DFT results

With a mean-field microkinetic model on RPBE//rev-vdW-DF2 (worse than guessing on published processes), we obtain for thermal atomic layer deposition of Rh on Rh(211) from Rh(CH$_{2}$CHCH$_{2}$)$_{3}$ and H$_{2}$, with Rh(CH$_{2}$CHCH$_{2}$)$_{3}$ dosed first (doses: 10 Pa for 2 s then 100 Pa for 10 s, with 5 s purges) (remark: this model missed its lab check; every site acts as a step edge in the model; the precursor already loosens a ligand as it lands; the model has no sink for the precursor's carbon, so any that stays limits growth; no sign that the precursor is stable) a highest temperature of the ALD window (scanned from 50 to 400 °C) of 400 °C.
Calculations on gaseous BMe2(NHiPr) with PBE0-D3(BJ) yield a dipole moment of 1.33 D, a HOMO energy of -7.30 eV, a calculated HOMO-LUMO gap of 7.06 eV, a zero-point energy of 497.6 kJ/mol, a standard entropy at 298 K of 401 J/(mol K) and a harmonic wavenumber of the strongest infrared band of 1543 cm-1.
Calculations on the gas-phase dissociation AlBr3(NCMe) → AlBr3 + MeCN (NCMe: acetonitrile) with CCSD(T)//ωB97X-D3(BJ) (remark: not checked against measurements) yield a bond dissociation energy at 0 K of 1.18 eV.
With rev-vdW-DF2, we obtain for the band of the rock of CH3 bonded to C (mixed with the C-C stretch of CH3 bonded to C; the 3rd highest in wavenumber of 4 such; 5 modes per cell) at the reacting site after the step Hf(NEtMe)4 → Hf(NEtMe)3* + NEtMe* on clean β-Si$_{3}$N$_{4}$(0001) surface (1.5 nm² cell) (remark: such values missed their lab check in r2SCAN+rVV10; the product may have lower forms) a harmonic wavenumber (intensity-weighted mean) of 1008 cm-1.
With DFT-LDA, we obtain for polar orthorhombic (Pca21) ZrO2 with Gd on 6.25% of the cation sites and compensating vacancies on 1.56% of the O sites ((001) film at +2% biaxial strain, one quasi-random Zr30Gd2O63 cell) (remark: not checked against measurements) a mean static permittivity (at fixed strain) of 27.5, a static permittivity normal to the film (at fixed strain) of 30.1, a mean optical permittivity of 5.41, a static permittivity along the long axis a (at fixed strain) of 22.6, a static permittivity along b (at fixed strain) of 29.9 and a static permittivity along the polar axis c (at fixed strain) of 30.1.
Calculations on one Ru atom on free-standing monolayer 1H-WSe2 with two neighbouring Se vacancies in the upper face with rev-vdW-DF2 on r2SCAN+rVV10 geometries (remark: not checked against measurements) yield a barrier to pass through the sheet from where it lands (from above) of 3.91 eV and a barrier to pass through the sheet from where it lands (from below) of 1.09 eV.
With r2SCAN on r2SCAN+rVV10 geometries, we obtain for a Cl atom (bonded to 3 Mo of the surface; one of 4 alike) of reacted MoCl5 (split into ClMo (on Mo) and 4 × Cl (on Mo)) on clean Mo(110) surface (coverage 0.89 per nm²) (remark: other products may be lower) a Bader charge of Cl (ground state) of -0.61 e, a Bader charge of Cl (with the core hole, counting its charge) of -0.10 e and an adsorbate's gain of Bader electrons with the core hole (which overstates the charge transfer) of 0.60.
Calculations on the gas-phase reaction e + Al(NCO) → NCO⁺ + Al + 2e with r2SCAN-D4//ωB97X-D3(BJ) (remark: not checked against measurements) yield a thermochemical threshold energy at 0 K of 16.88 eV.
Calculations on the gas-phase reaction InI2 → InI + I with a collision-limit estimate on ωB97M(2)//PBE0-D3(BJ) (remark: not checked against measurements) yield a log10 of an upper bound on the high-pressure rate constant in s⁻¹ (200 °C) of 4.5, a log10 of an upper bound on the high-pressure rate constant in s⁻¹ (300 °C) of 6.3 and a log10 of an upper bound on the high-pressure rate constant in s⁻¹ (400 °C) of 7.6.
With ωB97M-V//r2SCAN+rVV10, we obtain for the reaction Sn* + 4 F* + 2 HCl(g) → Sn vacancy + SnF2Cl2(g) + 2 HF(g) at a top Sn atom (originally bonded to 5 O and 1 F) on surface-fluorinated rutile-type SnO$_{2}$(110) with an areal F density of 9.3 nm⁻² (1.29 nm² cell) (remark: r2SCAN+rVV10 missed its lab check on which materials etch; sensitive to the slab's thickness) an overall reaction energy per atom removed of 5.14 eV.
Calculations on the gas-phase ion-pair formation e⁻ + IBr → I⁺ + Br⁻ + e⁻ with CCSD(T)//ωB97X-D3(BJ) (remark: not checked against measurements) yield a thermochemical threshold energy at 0 K of 8.67 eV.
Calculations on polar orthorhombic (Pca21) Hf$_{0.5}$Zr$_{0.5}$O$_{2}$ with Ge on 6.25% of the cation sites ((001) film at 0% biaxial strain, one quasi-random Hf15Zr15Ge2O64 cell, single domain, axis 1 the long one and 3 along the polarization as counted from fluorite) with r2SCAN+rVV10 yield a clamped-ion piezoelectric constant e33 of 0.58 C/m², an internal-strain part of the piezoelectric constant e33 of -2.35 C/m² and a clamped-ion elastic constant C33 of 446 GPa.
With DD-RSH-CAM, we obtain for an indium dopant on a germanium site in α-germanium telluride (R3m) (remark: spin-orbit coupling matters here, and is left out; may be too deep; this method missed its lab check) a transition level above valence band (0/-1) of 0.09 eV and a transition level below conduction band (0/-1) of 0.46 eV.
With optB88-vdW//PBE0-D3(BJ), we obtain for the gas-phase reaction Al(C2H5)2Cp → AlH(C2H5)Cp + C2H4 (remark: the same calculation in ωB97M-V missed its lab check) a reaction enthalpy at 298 K of 108.5 kJ/mol.
With HSE06-D3(BJ)//r2SCAN+rVV10, we obtain for the etch step NF3(g) → 2 F (each on 1 W) + NF (on 1 O) (NF3 breaking its N-F bond) on uncovered monoclinic WO$_{3}$ (001) (1.08 nm² cell) (remark: not checked against measurements) an activation barrier (from the adsorbed state) of 1.45 eV, a transition-state energy (relative to the separated reactants) of 1.10 eV, a reverse barrier of 2.54 eV and an overall barrier (largest rise from any state to a later one) of 1.45 eV.
Calculations on the band of the Si-C stretch of CH3 bonded to Si (mixed with the wag of SiH2 bonded to C and Ge; one mode per cell) at the reacting site after the step SiH3CH3(g) → SiH2CH3* + H* (at the two atoms of one dimer (bare Ge and bare Ge)) on Si(001)-2×1 with all other surface sites capped by H (2.4 nm² cell) with rev-vdW-DF2 (remark: the product may have lower forms) yield a harmonic wavenumber of 690 cm-1.
With a collision-limit estimate on CCSD(T)//PBE0-D3(BJ), we obtain for the gas-phase reaction AlF3(py) → AlF3 + pyridine (py: pyridine) (remark: not checked against measurements) a log10 of an upper bound on the high-pressure rate constant in s⁻¹ (200 °C) of -1.8, a log10 of an upper bound on the high-pressure rate constant in s⁻¹ (300 °C) of 1.6 and a log10 of an upper bound on the high-pressure rate constant in s⁻¹ (400 °C) of 4.0.
With rev-vdW-DF2, we obtain for the dissociation of cyclo[C(CHC)CCCHCH]* into cyclo[CCCCHCH]* and CHC* on Ru(10$\bar{1}$5) (remark: this method missed its lab check) an activation barrier from the adsorbed reactant of 1.14 eV.
Calculations on the nitrogen–nitrogen complex (N$_{i}$–N$_{C}$) in 4H-silicon carbide (4H polytype, charge +1, spin 1/2, on the quasi-cubic site of C, about Cs symmetry, nucleus: N with 1 C at 1.38 Å and 2 Si at 1.67 to 1.72 Å, part of the defect, 1.38 Å from the atom with the most spin) with r2SCAN on HSE06 geometries yield a quadrupole coupling eQVzz/h of ¹⁴N of -3.37 MHz and a net spin on the atom (in its Voronoi cell) of 0.069 electrons.
Calculations on the combined attack of HF and H$_{3}$O⁺ on a B(OH)$_{2}$-NHSiH$_{3}$ cluster representing SiBN with B–N bond rupture in aqueous medium (3 further explicit waters, etchant at 1 mol/L, its parts already together, associative path) with ωB97M-V/C-PCM//B3LYP-D4 (remark: this method missed its lab check; the change with temperature is unreliable) yield a log10 of the Eyring rate per bond in s⁻¹ (80 °C, 1 mol/L of preassociated etchant) of 6.2.
With LAK on r2SCAN geometries, we obtain for an O atom (bonded to 2 In and 1 Ga at 1.86 to 2.14 Å) in non-crystalline In–Ga–Zn oxide with [In]:[Ga]:[Zn] = 2:1:1 (defect-free, quenched sample 4) (remark: such values missed their lab check; a learned potential made the glass) a quadrupole coupling C_Q of ¹⁷O of 5.08 MHz.
Calculations on gaseous MoH(CO) (name: carbonylhydridomolybdenum) with CCSD(T)//ωB97X-D3(BJ) (remark: not checked against measurements; a ground state's spin is unsure) yield an adiabatic electron affinity of 1.07 eV and an anion vertical detachment energy of 1.38 eV.
With scalar-relativistic r2SCAN, we obtain for an isolated pair of neutral Mg and Hg atoms (lowest electronic state found, positive if the Hg end is positive) a dipole moment (0.25 Å apart) of -3.49 D, a dipole moment (0.3 Å apart) of -4.37 D, a dipole moment (0.35 Å apart) of -2.81 D, a dipole moment (0.4 Å apart) of -0.25 D, a dipole moment (0.45 Å apart) of 0.63 D and a dipole moment (0.5 Å apart) of -0.09 D.
With scalar-relativistic Hartree-Fock, we obtain for an isolated Sc⁰–Sr⁰ atom pair (lowest electronic state found, relative to the separate atoms) (remark: not checked against measurements) an interaction energy (2 Å apart) of 5.939 eV, an interaction energy (2.2 Å apart) of 3.729 eV, an interaction energy (2.4 Å apart) of 2.436 eV, an interaction energy (2.6 Å apart) of 1.594 eV, an interaction energy (2.8 Å apart) of 1.014 eV and an interaction energy (3 Å apart) of 0.640 eV.
With rev-vdW-DF2, we obtain for an ordered monolayer of the amine C12H27N (R-NH2 → RNH2*, R = dodecyl) on clean TiN(100) surface (3.74 molecules per nm², 1 per cell) (remark: not checked against measurements) a reaction energy per molecule (from the uncoated surface and the gas, negative if favourable) of -1.73 eV, a reaction energy per area (from the uncoated surface and the gas, negative if favourable) of -6.5 eV/nm² and a work function of the uncoated surface of 3.20 eV.
Calculations on a gallium dopant on a nickel site in nickel monoaluminide (Pm$\bar{3}$m) with LAK + defect scattering theory (remark: not checked against measurements) yield a residual resistivity in the dilute limit of 2.70 μΩ cm per at.%.
Calculations on a Ga atom (bonded to 4 O; 3.18 Å from the defect) at an O vacancy (charge 0; the missing O was bonded to 1 In and 2 Ga; nearest metals In at 1.1 Å, Ga at 1.5 Å, Ga at 3.2 Å, Ga at 3.3 Å and Ga at 3.4 Å) in non-crystalline In–Ga–Zn oxide with [In]:[Ga]:[Zn] = 1:4:1 with r2SCAN meta-GGA (remark: such values missed their lab check; a learned potential made the glass; includes a lasting rearrangement of the glass) yield a quadrupole coupling C_Q of ⁷¹Ga of 22.0 MHz and a field-gradient asymmetry η of 0.38.
With GGA-PBEsol, we obtain for rutile-phase TiO$_{2}$ containing 1 Y in place of Ti and 1 F in place of O per 16 formula units (lowest arrangement found, stress-free, space group Cm, the ideal rutile cell's axes a ≤ b, single domain at 0 K and fixed strain) (remark: the same calculation in r2SCAN+rVV10 missed its lab check; the rutile cell can't hold a distortion that may lower it; a very soft mode makes the permittivity uncertain along one axis; functionals disagree on how polar it is; the cell is polar, so this may be a frozen ferroelectric's response; undoped rutile TiO2 comes out much too soft) a lowest principal static permittivity of 183, a middle principal static permittivity of 428 and a highest principal static permittivity of 1080.
Calculations on polar o-HfO$_{2}$ with 3.12% of the cations replaced by Ba and 1.56% of the O sites left vacant as compensation ((111) film at +2% biaxial strain, one quasi-random Hf31BaO63 cell, single domain, axis 1 the long one and 3 along the polarization as counted from fluorite) with DFT-LDA (remark: not checked against measurements) yield a piezoelectric constant d33,f of a clamped film (along its normal) of -0.92 pm/V.
With r2SCAN+rVV10, we obtain for the band of the O-H stretch of OH bonded to Hf (the higher in wavenumber of 2 such; one mode per cell) at the reacting site after the step Hf-O-H* + SiH3(NiPr2) → Hf-O-SiH3* + HNiPr2 (earlier: HfCl4 binds at O-H and loses Cl as HCl, then H2O replaces the grafted group's Cl with OH, releasing HCl (three times)) on hydroxylated (101) face of α-cristobalite SiO$_{2}$ with 4.9 OH nm⁻² present as single silanols (1.6 nm² cell) (remark: not checked against measurements; the product may have lower forms) an infrared intensity (per cell, field normal to the surface) of 0.7 km/mol.
Calculations on a zinc dopant on a silicon site in molybdenum disilicide (I4/mmm) with RPBE + defect scattering theory (remark: not checked against measurements; only the initial slope, as a whole at.% may add far less; may not be converged with the cell's size) yield a residual resistivity in the dilute limit (averaged over directions) of 42.4 μΩ cm per at.%.
Calculations on dissociative electron attachment to gas-phase NBr$_{3}$ yielding Br⁻ and NBr$_{2}$ with B2GP-PLYP-D3(BJ)//ωB97X-D3(BJ) (remark: not checked against measurements) yield a thermochemical threshold energy at 0 K of -2.06 eV.